Computed values

r²SCAN+U gives Co2FeGeO6 (space group R3) (at 300 K) a lattice thermal conductivity of 16 W/(m K), an isotopically pure lattice thermal conductivity of 16 W/(m K), a lattice thermal conductivity in 100 nm grains of 8.5 W/(m K), a lattice thermal diffusivity of 5.0 mm²/s, an isochoric heat capacity of 3.14 MJ/(m³ K) and a heat capacity weighted anharmonic linewidth percent of frequency of 1.2.

r²SCAN+rVV10 predicts that monoclinic S₃SeSn₂ (space group No. 8) (at 300 K) has a lattice thermal conductivity of 8.2 W/(m K), an isotopically pure lattice thermal conductivity of 8.4 W/(m K), a lattice thermal conductivity in 100 nm grains of 4.8 W/(m K), a lattice thermal diffusivity of 5.2 mm²/s, an isochoric heat capacity of 1.59 MJ/(m³ K) and a heat capacity weighted anharmonic linewidth percent of frequency of 2.0.

r²SCAN+rVV10 gives rhombohedral Bi₂CaSe₄ (space group No. 166) (at 600 K) a lattice thermal conductivity (a) of 1.6 W/(m K) and a lattice thermal conductivity (b) of 1.6 W/(m K).

r²SCAN+U predicts that monoclinic F₅Fe₆O₇ (space group No. 5) (at 300 K) has a lattice thermal conductivity (a) of 5.4 W/(m K), a lattice thermal conductivity (b) of 7.5 W/(m K) and a lattice thermal conductivity (c) of 4.2 W/(m K).

r²SCAN+rVV10 predicts that Cd4TeSe2S (space group I-42m) (at 300 K) has a lattice thermal conductivity (a) of 4.1 W/(m K), a lattice thermal conductivity (b) of 4.1 W/(m K) and a lattice thermal conductivity (c) of 4.0 W/(m K).

r2SCAN predicts that YOF (space group P21/c) (at 600 K) has a lattice thermal conductivity of 3.6 W/(m K), an isotopically pure lattice thermal conductivity of 3.6 W/(m K), a lattice thermal conductivity in 100 nm grains of 3.2 W/(m K), a lattice thermal diffusivity of 1.3 mm²/s, an isochoric heat capacity of 2.77 MJ/(m³ K) and a heat capacity weighted anharmonic linewidth percent of frequency of 4.1.

r2SCAN predicts that stannite-type CZSiS (at 300 K) has a lattice thermal conductivity (a) of 8.0 W/(m K), a lattice thermal conductivity (b) of 8.0 W/(m K) and a lattice thermal conductivity (c) of 7.0 W/(m K).

r²SCAN+U predicts that Cr2MoO6 (space group P42/mnm) (at 600 K) has a lattice thermal conductivity (a) of 9.8 W/(m K), a lattice thermal conductivity (b) of 9.8 W/(m K) and a lattice thermal conductivity (c) of 11 W/(m K).